Crystal	Symmetry	System	Functional	Result
MgZnO2	P4/mmm	-1.5% strain applied along the [110] axis	optB88-vdW	energy relative to the unstrained cell 1.610 meV/atom; uniaxial stress, positive in tension -3.635 GPa
Ag2SnGeBr6	R3	-4.5% strain applied along the [0001] axis	LDA	computed band gap 2.39 eV